Calculated properties

PBE run on TaNb₃N₄ [Pmm2], under uniaxial strain of +3% in the [010] direction (remark: doubtful) finished: hole mass (harmonic mean over directions) = 0.203 m_e
WC run on TiGeO4 [Pmmm], -2% uniaxial strain along [100] finished: hole mass (harmonic mean over directions) = 1.981 m_e
PBEsol run on Sc2O2Se [I4/mmm], at 10 GPa finished: hole mass (harmonic mean over directions) = 0.447 m_e
PBEsol run on NaScF4 [P-6] (remark: doubtful) finished: hole mass (harmonic mean over directions) = 5.799 m_e
r2SCAN+D3(BJ) run on RuO4 [C2/c], at 4 GPa finished: hole mass (harmonic mean over directions) = 1.705 m_e
revPBE run on Sn₃SiO₈ [Immm], +1.5% (001) biaxial strain finished: hole mass (harmonic mean over directions) = 1.484 m_e
rSCAN run on Na₂PdC₂ [P3̄m1], at p = 10 GPa finished: hole mass (harmonic mean over directions) = 1.532 m_e
PBEsol run on Rb₂PtC₂ [P3̄m1] (remark: doubtful) finished: hole mass (harmonic mean over directions) = 0.489 m_e
vdW-DF-cx run on monoclinic ZrO2 [P21/c] (remark: doubtful) finished: hole mass (harmonic mean over directions) = 2.529 m_e
AM05 run on HfSnS₄ [Cm] (remark: doubtful: the gap is so narrow that the bands may be inverted) finished: hole mass (harmonic mean over directions) = 1.234 m_e
r2SCAN+rVV10 run on Cs₂Pb₂Cl₃I₃ [P4̄m2] finished: hole mass (harmonic mean over directions) = 0.202 m_e
LDA run on HPbOCl [Pnma] (remark: doubtful) finished: hole mass (harmonic mean over directions) = 1.361 m_e
LDA run on SnGe₇Se₈ [Cm], +1.6% (001) biaxial strain finished: hole mass (harmonic mean over directions) = 0.538 m_e, energy relative to the unstrained cell = 3.675 meV/atom, mean in-plane stress, positive in tension = 1.595 GPa
PBE+D3 run on HgZn₅S₄Se₂ [Cm], +1% (001) biaxial strain finished: hole mass (harmonic mean over directions) = 0.396 m_e
PBEsol run on Mg₂Zn₃O₅ [Imm2], +3% biaxial strain in (010), no Poisson relaxation finished: hole mass (harmonic mean over directions) = 1.204 m_e, energy relative to the unstrained cell = 18.89 meV/atom, mean in-plane stress, positive in tension = 8.301 GPa
r2SCAN run on Cu₄PbP₁₀ [R3m] finished: hole mass (harmonic mean over directions) = 0.391 m_e
PBE run on chalcopyrite CdSiAs₂ [I4̄2d] finished: hole mass (harmonic mean over directions) = 0.077 m_e
PBEsol run on La₂ScAlO₆ [I4/m] finished: hole mass (harmonic mean over directions) = 0.959 m_e
PBE run on WMoO₆ [P4/mmm] (remark: doubtful: the gap is so narrow that the bands may be inverted) finished: hole mass (harmonic mean over directions) = 1.881 m_e
PBE run on ZrGeSi₂O₈ [C2] (remark: doubtful) finished: hole mass (harmonic mean over directions) = 3.191 m_e
PBEsol run on HgZn₇SeTe₇ [Pm] finished: hole mass (harmonic mean over directions) = 0.183 m_e
PBEsol run on Na5InS4 [P21/m], -0.75% biaxial strain in the (010) plane finished: hole mass (harmonic mean over directions) = 0.629 m_e, energy relative to the unstrained cell = 0.397 meV/atom, mean in-plane stress, positive in tension = -0.265 GPa
LDA run on GeBiSbTe₄ [R3̄m], +2% uniaxial deformation along [11̄00], cell otherwise fixed finished: hole mass (harmonic mean over directions) = 0.088 m_e
rVV10 run on TaOBr3 [C2/m] (remark: doubtful) finished: hole mass (harmonic mean over directions) = 0.961 m_e